First-principles data

rev-vdW-DF2 predicts that the reaction Mo(CH2CCH2)Cp(CO)2* → MoCp(CO)2* + CH2CCH2* on Mo(111) (remark: this method puts whole depositions too far uphill) has a reaction energy for separately adsorbed reactants and products of -0.23 eV.
rev-vdW-DF2 predicts that decomposition of adsorbed CHC(O)CHCCHC to adsorbed CCHCCHCO and adsorbed CH on the Ru(0001) surface (remark: not checked against measurements) has a reaction energy for separately adsorbed reactants and products of -0.79 eV.
r2SCAN+rVV10//rev-vdW-DF2 predicts that the reaction C2H4* → CH2CH* + H* on Rh(111) (remark: not checked against measurements; the slab's lower magnetic state isn't used) has a reaction energy for separately adsorbed reactants and products of -0.17 eV.
ωB97M-V//r2SCAN+rVV10 predicts that the reaction Si-H* + BCl3 → Si-Cl* + BHCl2 on Si(110), with one H on each top Si atom (1.25 nm² cell) (remark: not checked against measurements) has a reaction energy to the adsorbed products, relative to the separated reactants of -0.51 eV, a reaction energy to the fully separated products, referenced to the separated reactants of -0.26 eV and a product desorption energy of 0.25 eV.
rev-vdW-DF2//r2SCAN+rVV10 predicts that the reaction C2H3O2* → C2H3O* + O* at a full inhibitor layer of acetic acid (bound by AcOH → C2H3O2* + ½ H2; 6.7 per nm²) on bare Cu(111) (1.48 nm² cell) (remark: r2SCAN+rVV10 missed its lab check on layers' densities and losses; the products may lie far above their lowest places) has a reaction energy to the adsorbed products of 2.28 eV.
r2SCAN+rVV10//rev-vdW-DF2 gives Al(N(CH₃)₂)2Br* → Al(N(CH₃)₂)2* + Br* on the Al-terminated Al₃Ta(110) surface (remark: this method puts whole depositions too far uphill) a reaction energy for separately adsorbed reactants and products of 0.66 eV.
RPBE//rev-vdW-DF2 predicts that the reaction cod* → cyclo[CCH2CH2CHCHCH2CH2CH]* + H* on Ir(211) (cod: 1,5-cyclooctadiene) (remark: not checked against measurements) has a reaction energy for separately adsorbed reactants and products of -0.30 eV.
rev-vdW-DF2 predicts that the reaction Co(tmeda)Cl* → CoCl* + tmeda* on Si-terminated CoSi2(111) (tmeda: tetramethylethylenediamine) (remark: this method puts whole depositions too far uphill) has a reaction energy for separately adsorbed reactants and products of -0.23 eV.
r2SCAN+rVV10//rev-vdW-DF2 gives the reaction cyclo[CCHCH(O)CHCH]* → CHCH(O)CHCHC* on W(110) (remark: not checked against measurements) a reaction energy for separately adsorbed reactants and products of -0.73 eV.
ωB97M-V//r2SCAN+rVV10 gives the reaction Cl* + H* → HCl(g) (recombinative desorption) with one atom from each of two neighbouring top atoms that aren't dimerised (GeH-Cl and GeH-H) on otherwise H-passivated Si(001)-2×1 surface with Ge as the topmost atomic layer (periodic surface cell, 2.36 nm²) (remark: not checked against measurements) a ΔE_rxn (separated products) of 0.50 eV.
RPBE//rev-vdW-DF2 predicts that the reaction SiOH* → OH* + Si* on Mo/Si-terminated tetragonal MoSi2(110) (remark: not checked against measurements) has a reaction energy for separately adsorbed reactants and products of 0.21 eV.
r2SCAN+rVV10 predicts that the reaction O-SiMe3* + TiCl4 → O-TiCl3* + SiMe3Cl (inhibitor's displacement; following O-H* + SiMe3(NMe2) → O-SiMe3* + HNMe2; the grafted Si is bonded to one O of the surface) on hydroxylated α-Al2O3(0001), with 15.3 bridging OH per nm² (1.37 nm² cell) (remark: not checked against measurements; other bonds change too) has a reaction energy with both reactants and products at infinite separation of 0.59 eV, an energy of the adsorbed products relative to the separated reactants, before desorption of -0.05 eV and an E_des of the gaseous product of 0.65 eV.
r2SCAN+rVV10 gives the reaction O-Hf(C5H5)(NMe2)2* + O → O-Hf(C5H5)(NMe2)(NMeCH2)* + OH (hydrogen abstraction by a radical; following O-H* + HfCp(NMe2)3 → O-Hf(C5H5)(NMe2)2* + HNMe2; the grafted Hf is bonded to one O of the surface) on α-cristobalite SiO₂(101) with 4.9 single Si-OH groups per nm² (periodic surface cell, 1.63 nm²) (remark: not checked against measurements) a reaction energy with both reactants and products at infinite separation of -0.68 eV and an energy of reaction from isolated reactants to isolated products, at the best site identified of -0.74 eV.
optB88-vdW//rev-vdW-DF2 gives the reaction CH2N* → HCN* + H* on Si-terminated ZrSi2(021) (axes c < a < b) (remark: not checked against measurements) a reaction energy for separately adsorbed reactants and products of 0.20 eV.
r2SCAN+rVV10 predicts that the reaction O-Hf(C5H5)(NMe2)2* + O3 → O-Hf(C5H5)(NMe2)(NMeCH2-OOOH)* (oxidant's insertion; following O-H* + HfCp(NMe2)3 → O-Hf(C5H5)(NMe2)2* + HNMe2; the grafted Hf is bonded to two O of the surface) on hydroxylated m-HfO₂(-111) with 2.3 terminal and 2.3 bridging OH groups per nm² (periodic surface cell, 1.31 nm²) (remark: not checked against measurements) has an energy change on going from the separated reactants to the product of -2.15 eV and a reaction energy at the most stable site found, from separated reactants to product of -2.58 eV.
RPBE//rev-vdW-DF2 gives the reaction TiCpCl3* + AlH3* → TiCpCl2* + AlH3Cl* on Al-terminated γ-TiAl(110) (remark: this method puts whole depositions too far uphill; may include the slab's own magnetism; a bond is so stretched that an adsorbate may be little more than its pieces) a reaction energy for separately adsorbed reactants and products of -1.03 eV.